{"compound": "SrIrPd2Al4 intermetallic", "space_group": "R-3m", "method": "r2SCAN", "Ir 5d electron count per atom (filled states)": 8.2, "occupied Ir 5d band centre relative to EF [eV]": -3.63, "Pd 4d electron count per atom (filled states)": 9.3, "occupied Pd 4d band centre relative to EF [eV]": -4.02, "Al 3p electron count per atom (filled states)": 2.3, "occupied Al 3p band centre relative to EF [eV]": -3.52}
{"compound": "silver copper gallium fluoride (AgCuGaF6)", "space_group": "C2/c", "method": "r²SCAN+U", "Ag 4d electron count per atom (filled states)": 10, "centre of gravity of the occupied Ag 4d states with respect to the top of the valence band [eV]": -0.67, "Cu 3d electron count per atom (filled states)": 9.1, "centre of gravity of the occupied Cu 3d states with respect to the top of the valence band [eV]": -4.28, "Ga 4s electron count per atom (filled states)": 0.4, "centre of gravity of the occupied Ga 4s states with respect to the top of the valence band [eV]": -7.65}
{"compound": "yttrium ruthenium gallium germanide (Y2RuGa4Ge2)", "space_group": "I4/mmm", "method": "r2SCAN", "Ga 4p electron count per atom (filled states)": 1.9, "occupied Ga 4p band centre relative to EF [eV]": -3.90, "Ge 4s electron count per atom (filled states)": 1.4, "occupied Ge 4s band centre relative to EF [eV]": -8.40, "Ge 4p electron count per atom (filled states)": 2.9, "occupied Ge 4p band centre relative to EF [eV]": -2.49}
{"compound": "LaRh2O5", "space_group": "Pnma", "method": "r2SCAN", "O 2p electron count per atom (filled states)": 4.8, "occupied O 2p band centre relative to EF [eV]": -4.03}
{"compound": "sodium protactinium tin sulfide (Na3PaSn2S6)", "space_group": "C2/m", "method": "r2SCAN", "Pa 6d electron count per atom (filled states)": 2.8, "Pa 5f electron count per atom (filled states)": 1.6, "centre of gravity of the occupied Pa 5f states with respect to the top of the valence band [eV]": -1.80, "Sn 5s electron count per atom (filled states)": 1.9, "centre of gravity of the occupied Sn 5s states with respect to the top of the valence band [eV]": -4.99, "Sn 5p electron count per atom (filled states)": 1.6}
{"compound": "LaSc2Cu intermetallic", "space_group": "P4/mmm", "method": "r2SCAN", "Cu 3d electron count per atom (filled states)": 9.7, "occupied Cu 3d band centre relative to EF [eV]": -3.42}
{"compound": "PaOSeI", "space_group": "R3m", "method": "r²SCAN+rVV10", "Se 4p electron count per atom (filled states)": 4.2, "centre of gravity of the occupied Se 4p states with respect to the top of the valence band [eV]": -1.86, "I 5p electron count per atom (filled states)": 5.0, "centre of gravity of the occupied I 5p states with respect to the top of the valence band [eV]": -2.19}
{"compound": "C14H16N2O6S2", "space_group": "P2_1/c", "method": "r²SCAN+rVV10", "N 2p electron count per atom (filled states)": 3.7, "centre of gravity of the occupied N 2p states with respect to the top of the valence band [eV]": -5.57, "S 3p electron count per atom (filled states)": 2.7, "centre of gravity of the occupied S 3p states with respect to the top of the valence band [eV]": -4.22}
{"compound": "lanthanum scandium antimonide (La3ScSb2)", "space_group": "Immm", "method": "r²SCAN+rVV10", "La 5d electron count per atom (filled states)": 2.3, "occupied La 5d band centre relative to EF [eV]": -1.76, "La 4f electron count per atom (filled states)": 0.1, "occupied La 4f band centre relative to EF [eV]": -1.53, "Sc 3d electron count per atom (filled states)": 1.8, "occupied Sc 3d band centre relative to EF [eV]": -1.17}
{"compound": "yttrium silver sulfide (Y6AgS4)", "space_group": "Cmcm", "method": "r2SCAN", "Ag 4d electron count per atom (filled states)": 9.7, "occupied Ag 4d band centre relative to EF [eV]": -5.14, "Y 4d electron count per atom (filled states)": 2.1, "occupied Y 4d band centre relative to EF [eV]": -2.93, "S 3p electron count per atom (filled states)": 4.6, "occupied S 3p band centre relative to EF [eV]": -5.40}
{"compound": "La2ZrNi9 intermetallic", "space_group": "R-3m", "method": "r2SCAN", "La 5d electron count per atom (filled states)": 2.7, "occupied La 5d band centre relative to EF [eV]": -2.77, "La 4f electron count per atom (filled states)": 0.3, "occupied La 4f band centre relative to EF [eV]": -1.85, "Zr 4d electron count per atom (filled states)": 2.9, "occupied Zr 4d band centre relative to EF [eV]": -2.67}
{"compound": "YCo3GeB", "space_group": "P6/mmm", "method": "r2SCAN", "Ge 4p electron count per atom (filled states)": 3.0, "occupied Ge 4p band centre relative to EF [eV]": -3.97, "B 2p electron count per atom (filled states)": 2.7, "occupied B 2p band centre relative to EF [eV]": -4.00}
{"compound": "Pd8PtAs2", "space_group": "C2/m", "method": "r2SCAN", "Pd 4d electron count per atom (filled states)": 9.2, "occupied Pd 4d band centre relative to EF [eV]": -2.87, "Pt 5d electron count per atom (filled states)": 9.1, "occupied Pt 5d band centre relative to EF [eV]": -2.51, "As 4s electron count per atom (filled states)": 1.6, "occupied As 4s band centre relative to EF [eV]": -12.03}
{"compound": "cesium rubidium palladium bromide (CsRbPdBr4)", "space_group": "Pmmm", "method": "r²SCAN+rVV10", "Br 4p electron count per atom (filled states)": 5.5, "centre of gravity of the occupied Br 4p states with respect to the top of the valence band [eV]": -1.76}
{"compound": "AgAl2 intermetallic", "space_group": "P-3m1", "method": "r2SCAN", "Ag 4d electron count per atom (filled states)": 9.7, "occupied Ag 4d band centre relative to EF [eV]": -5.81, "Al 3p electron count per atom (filled states)": 2.2, "occupied Al 3p band centre relative to EF [eV]": -4.28}
{"compound": "LaYSc intermetallic", "space_group": "P4/nmm", "method": "r2SCAN", "Sc 3d electron count per atom (filled states)": 1.8, "occupied Sc 3d band centre relative to EF [eV]": -0.87}